Computed values

When a (110)-cut slab of MgMnRhPt (roughly 9 Å in thickness, outermost Mg sites occupied by Zn) is calculated with HISS, the magnetic moment is 1.28 μB/atom.

We ran DFT (PBEsol) on a (110)-cut slab of Cs2Rh2NiS4 (approximately 8 Å thick, indexed in the ordered unit cell, with O on the outermost S sites) and found that its magnetic moment is 0.05 μB/atom.

We ran BEEF-vdW on Fe2Pt2Ni3(100) surface (C2/m) (4.1 Å slab) and found that its magnetic moment is 1.30 μB/atom.

We ran DFT (r2SCAN) on Fe5Ni6Cu (Cmmm) and found that its magnetic moment is 1.57 μB/atom.

When rock-salt NpSe(110) surface (8.0 Å slab) is calculated with DFT (r2SCAN), the magnetic moment is 2.24 μB/atom.

When U2SbN2 (P-3m1) is calculated with DFT (PBEsol), the magnetic moment is 0.57 μB/atom.

We ran MS-PBEl on the (010) surface of MnFeB2 (Amm2) (8.7 Å film) and found that its magnetic moment is 1.07 μB/atom.

When NbFeP(010) surface (Pnma) (3.6 Å slab) is calculated with PBEsol+SOC, the magnetic moment is 0.28 μB/atom.

We ran hybrid DFT (HSE06) on the (110) surface of MnAuAg (I4mm) (11.7 Å film) and found that its magnetic moment is 1.51 μB/atom.

We ran optPBE-vdW on ErZn2 (Imma) and found that its magnetic moment is 0.86 μB/atom.

When PtNi3(11-20) surface (R-3m) (7.8 Å slab) is calculated with DFT (PBEsol), the magnetic moment is 0.62 μB/atom.

When Ba2PrSbO6 (R-3) is calculated with DFT (r2SCAN), the magnetic moment is 0.20 μB/atom.

When Ti2FeIr(110) surface (Fm-3m) (6.4 Å slab) is calculated with rMS-RPBEl (remark: doubtful), the magnetic moment is 0.09 μB/atom.

When Fe3Co2 (I4/mmm) is calculated with hybrid DFT (HSE06), the magnetic moment is 2.52 μB/atom.

We ran HISS on NiTi2O5(001) surface (Cmcm) (14.8 Å slab) and found that its magnetic moment is 0.25 μB/atom.

When the (110) surface of CrMn2Si (Fm-3m) (5.9 Å film) is calculated with DFT (PBEsol) (remark: doubtful), the magnetic moment is 0.36 μB/atom.

When TiVO4 (I41md) is calculated with LDA+U, the magnetic moment is 0.17 μB/atom.

We ran DFT (r2SCAN) on the (001) surface of Ti5MnPt6 (Immm) (5.9 Å film) (remark: doubtful) and found that its magnetic moment is 0.23 μB/atom.

We ran DFT (PBEsol) on Co4PdNi(110) surface (Amm2) (6.4 Å slab) and found that its magnetic moment is 1.36 μB/atom.

We ran BLYP on MnHfSb2 (P-3m1) and found that its magnetic moment is 0.84 μB/atom.

When MnCu2Ge (Cmcm) is calculated with DFT (r2SCAN), the magnetic moment is 0.92 μB/atom. Measurements on MnCu2Ge (tetragonal) find a saturation moment per atom of 0.71 μB (printed as average moment per Mn atom).

We ran TASK on Co2ZnAl3 (P4/mmm) and found that its magnetic moment is 0.19 μB/atom.

When LaMnFeSi2(100) surface (I-4m2) (7.9 Å slab) is calculated with WC, the magnetic moment is 0.85 μB/atom.

We ran DFT (LDA) on YMn6Ge6(10-11) surface (P6/mmm) (7.7 Å slab) and found that its magnetic moment is 1.35 μB/atom.